DFT results

- ZnVN₂ in R-3m, at the lattice parameters of MgVN₂: HSE06 density of electronic states g(E) within roughly 0.2 eV on either side of the Fermi level 0.470 states/eV per atom, mean Fermi speed 3.864 10⁵ m/s
- GaPO4 in Cmcm, on the lattice of GaVO4: r²SCAN average nearest-neighbor distance 1.612 Å, mean bond length between the P site and its 4 nearest neighbours 1.563 Å
- LiSnAs in R-3m, -1% equibiaxial strain in (10-10): LAK volume 24.0 Å^3/atom
- Ag₂InBS₄ in I-4, +3% biaxial strain parallel to (001), zero out-of-plane strain: sX-LDA calculated minimum direct band gap 1.972 eV